{"formula": "T-phase (P42/nmc) Hf0.5Zr0.5O2 (112) film with 8 layers of metal ions and vacuum on both sides", "case": "top and bottom each with 3 NH instead of O per 37 Å² cell, alternating atomic layers of Hf and Zr, (hkl) in the 3.6 × 3.6 × 5.2 Å setting", "xc": "one-shot HSE06 on r²SCAN+rVV10 orbitals and geometries", "remark": "not checked against measurements; rough, as the bare film leaves this phase", "energy change from the bare film (per O replaced by NH, taking up NH3 and giving off H2O, negative if favorable) [eV]": 0.955}
{"formula": "Pca2_1 ZrO2 (111) slab in vacuum (5 cation layers)", "case": "polar c axis, coverage of 4 H2O per 46 Å² on each face", "xc": "r²SCAN+rVV10", "remark": "this method missed its lab check; includes the effect of the field from its faces' net charge", "energy change from the bare film (per H2O taken up, negative if favorable) [eV]": -1.265}
{"formula": "Pca2_1 HfO2 (001) slab in vacuum (8 cation layers)", "case": "polarization along c, per 26 Å² cell: 2 H2O on each side, 1 H⁺ removed from the positive side and added to the negative side", "xc": "PBEsol on r²SCAN+rVV10 geometries", "remark": "not checked against measurements; rough, as the bare film leaves this phase", "energy change from the bare film (per cell, taking up H2O, negative if favorable) [eV]": -5.644}
{"formula": "(0001)-cut slab of B4 (wurtzite, P63mc) ZnO with 3 cationic layers and vacuum on both sides", "case": "2×2 lateral cell of 36 Å², positive face decorated with OH⁻ and negative face with H⁺, 2 per face per cell", "xc": "r²SCAN+rVV10", "remark": "not checked against measurements; rough, as the bare film leaves this phase", "energy change from the bare film (per pair of charges put on the faces, taking up H2O, negative if favorable) [eV]": -1.307}